{"compound": "(103)-oriented NiTe3 surface", "space_group": "Pnnm", "system": "no spin", "method": "r2SCAN+rVV10", "work function [eV]": 4.9}
{"compound": "Cs8Li4Ge12SbAs3", "space_group": "R3", "method": "r²SCAN", "magnetic moment [μB per atom]": 0.0}
{"compound": "BiZr2O2", "space_group": "I4/mmm", "method": "r²SCAN", "volume [Å³ per atom]": 16}
{"compound": "LiScTiO4", "space_group": "P4122", "method": "DD-r2SCANH", "calculated band gap [eV]": 6.5}
{"compound": "(021)-oriented NiGa16Sn7O40 surface", "space_group": "Pmm2", "system": "no spin", "method": "GGA-PBEsol", "surface energy [J/m²]": 0.8}
{"compound": "Na3Ga3SiSe8", "space_group": "P422", "method": "HSE", "calculated band gap [eV]": 2.7}
{"compound": "(0001)-oriented Ta5Au4C3 surface", "space_group": "P3m1", "method": "r²SCAN", "adsorption energy of whole H2O in r2SCAN [eV]": -0.28}
{"compound": "TlDyO2", "space_group": "R-3m", "method": "HSE", "remark": "4f levels left out", "calculated band gap [eV]": 2.2}
{"compound": "RuBi2", "space_group": "Pnnm", "method": "r2SCAN+rVV10", "density [g/cm³]": 12.11, "energy above competing phases [meV/atom]": 64, "cohesive energy [eV/atom]": 3.87, "states at Fermi level [per eV per atom]": 0.07}
{"compound": "Zr4Mn5Ni3", "space_group": "Amm2", "method": "r²SCAN", "density [g/cm³]": 7.31, "energy above competing phases [meV/atom]": 42, "cohesive energy [eV/atom]": 4.64, "states at Fermi level [per eV per atom]": 0.76}
{"compound": "Tb6FeSb2", "space_group": "P-62m", "system": "(11-20) surface", "method": "r²SCAN", "surface energy [J/m²]": 0.9}
{"compound": "Er3Zn4Si4", "space_group": "Immm", "method": "r²SCAN", "density [g/cm³]": 7.42, "energy above competing phases [meV/atom]": 5, "states at Fermi level [per eV per atom]": 0.25}
{"compound": "Be3WN4", "space_group": "Pmn2_1", "method": "r2SCAN+rVV10", "shear modulus [GPa]": 116, "Young's modulus [GPa]": 291}
{"compound": "(100)-oriented HgZnAs2P2 surface", "space_group": "P2_1/c", "method": "r²SCAN", "surface energy [J/m²]": 0.3}
{"compound": "(0001)-oriented KNb3Mo2O14 surface", "space_group": "R-3m", "method": "r²SCAN", "ionization energy [eV]": 8.3}
{"compound": "Hg2Nb2O7", "space_group": "C2/c", "method": "r²SCAN", "formation energy [eV per atom]": -2.0}